Computed values

[r²SCAN+rVV10 with HSE06 band edges] P6/mmm AlB2(10-11) on F-43m BN(110) (remark: this method failed a lab check: a barrier's change between two metals on one substrate): n-type Schottky barrier = 2.92 eV, p-type Schottky barrier = 2.87 eV
[r²SCAN+rVV10] trigonal GeO₂(101̄0)/Pd(111) (remark: this method missed its lab check): out-of-plane high-frequency dielectric constant of the film = 2.99
[r2SCAN] Ti3Pt on amorphous HfO2 (remark: a learned potential made the glass; this method failed a lab check: effective work function on HfO₂): effective work function = 3.638 eV
[r²SCAN+rVV10 with HSE06 band edges] c-BN(110)/Cu₂ZnGeS₄(001) interface: valence band lineup (BN measured from Cu₂ZnGeS₄) = -3.32 eV, conduction band lineup (BN measured from Cu₂ZnGeS₄) = 0.81 eV